DFT results

With rev-vdW-DF2, we obtain for Ir(EtCp)(chd) adsorbed on Ir(111) precovered with 7.4 O per nm² (1.61 nm² cell, chd: 1,3-cyclohexadiene) (remark: this method missed its lab check on clean surfaces; includes a transfer of charge that depends on the cell, and is probably overstated; an adsorbed state may be short-lived; it binds differently on the clean surface) a ΔΔE_ads vs. clean surface (positive = weaker binding) of 0.10 eV.